{"compound": "amorphous HfO2 with 6.7 OH per nm²", "system": "reaction Ge2H6 → GeH3* + GeH3*, 1.19 nm² cell", "method": "rev-vdW-DF2//r²SCAN+rVV10", "remark": "r2SCAN+rVV10 missed its lab check on barriers; a lower path may exist; one patch of a glass that a learned potential made", "surface reaction barrier starting from the adsorbed state [eV]": 1.04, "transition-state energy relative to the separated reactants [eV]": 0.53}
{"compound": "methyl-functionalized amorphous SiO2 (model of SiOCH) with 2.8 Si-CH3/nm² and 1.4 OH/nm²", "system": "(1,3-cyclohexadiene)(methylcyclopentadienyl)iridium adsorbed on a full inhibitor layer of (dimethylamino)trimethylsilane (bound by SiMe3(NMe2) + H* → SiC3H9* + C2H7N; 0.7 per nm²), 1.45 nm² cell", "method": "r²SCAN+rVV10", "remark": "one patch of a glass that a learned potential made; the slab may have a lower form", "nearest-neighbor distance from the molecule's H to surface O [Å]": 2.41, "vertical distance of the precursor's Ir above the undisturbed layer's highest heavy atom [Å]": 0.1, "net molecular charge in the adsorbed state (Bader partitioning) [e]": 0.01}
{"compound": "Ru(0001), with a quarter layer of O in hcp hollows (2×2)", "system": "reaction HfCl4 → HfCl3* + Cl* at a full inhibitor layer of (dimethylamino)trimethylsilane (bound by SiMe3(NMe2) → SiC3H9* + C2H6N*; 1.1 per nm²), 1.76 nm² cell, gas at 10 Pa", "method": "transition-state theory on rev-vdW-DF2//r²SCAN+rVV10", "remark": "not checked against measurements; the product can fall back, so it assumes a further step that takes 1 s; with estimated vibrations", "base-10 logarithm of the per-site net rate in s⁻¹ at 150 °C, assuming no competing reactions": -2.8, "base-10 logarithm of the per-site net rate in s⁻¹ at 250 °C, assuming no competing reactions": -2.2, "base-10 logarithm of the per-site net rate in s⁻¹ at 350 °C, assuming no competing reactions": -1.9}
{"compound": "clean W(110)", "system": "reaction HfI4 → HfI3* + I* at a full inhibitor layer of aniline (bound by aniline → C6H6N* + ½ H2; 2.7 per nm²), less one molecule per cell,, 1.48 nm² cell", "method": "optB88-vdW//r²SCAN+rVV10", "remark": "not checked against measurements; other bonds change too", "ΔE_rxn (separated reactants → adsorbed products) [eV]": -2.88}